DFT results

| Compound | Space group | Method | Enthalpy of formation [eV per atom] | experiment |
|---|---|---|---|---|
| ScSi3N5 | P21/m | r2SCAN meta-GGA | -1.4 | - |
| Zn<sub>2</sub>OTe | Pna2<sub>1</sub> | r2SCAN+rVV10 | -1.0 | - |
| MoCrNi<sub>6</sub> | P4/mmm | r2SCAN meta-GGA | 0.0 | - |
| CaF2-type PtGa<sub>2</sub> | - | DFT (PBEsol) | -0.6 | - |
| Mg<sub>2</sub>NiP<sub>2</sub> | P3 | r2SCAN+rVV10 | -0.6 | - |
| Sc<sub>3</sub>N | C2/m | r2SCAN meta-GGA | -1.0 | - |
| Cr<sub>3</sub>Ni<sub>3</sub>Pd | P6<sub>3</sub>/mmc | r2SCAN meta-GGA | 0.1 | - |
| MnFe<sub>2</sub>IrO<sub>6</sub> | R3 | r2SCAN+U | -1.5 | - |
| Ca<sub>2</sub>Nd<sub>2</sub>Cu<sub>3</sub>O<sub>8</sub> | I4/mmm | r2SCANh | -2.4 | - |
| NiS<sub>2</sub> | Pnnm | r2SCAN meta-GGA | -0.4 | NiS2 (Pa-3): formation enthalpy = -131.38 kJ/mol (298 K) |
| Sr3YScAs4 | P21/m | r2SCAN meta-GGA | -1.4 | - |
| Cs<sub>4</sub>NaPbNS<sub>3</sub> | P-1 | r2SCAN meta-GGA | -0.9 | - |